DFT results

According to MS2, TiMo₂SiC₄ (P3m1, trigonal) (30% unlike-species pairs, P3m1 ordering) (remark: doubtful: it includes the strain energy of another functional's geometry) has a ΔHf of 0.3 eV/atom.
According to HSE06@PBE, an atomically thin sheet of Ba₃SnO₄ (remark: doubtful) has an ionisation energy of 4.2 eV.
At the PBEsol level, an atomically thin sheet of ordered WS₀.₅Se₁.₅ (remark: doubtful) shows an ionisation energy of 5.4 eV.
According to PBEsol, LiScO₂ (R3̄m, rhombohedral) has a ΘD (elastic) of 686.2 K.
According to vdW-DF-cx, SrPbTiSnS₆ (F4̄3m, cubic) has an electronic density of states near the Fermi level (within about 0.2 eV) of 0.321 states/eV per atom.
At the PET-OMAD-S+D3(BJ) (machine-learned potential) level, Ga₇P₄Sb₃ (Cm, monoclinic) (33% unlike-species pairs, Cm ordering) shows a volume per atom of 23 Å3/atom.
At the MS2 level, LaCu₂ (P6/mmm, hexagonal) shows an electronic density of states near the Fermi level (within about 0.2 eV) of 0.601 states/eV per atom.
According to PBE, an atomically thin sheet of ZrSe₂ (in-plane uniaxial ε = +6%, ⊥ shortest lattice translation) has an ionisation energy of 5.5 eV.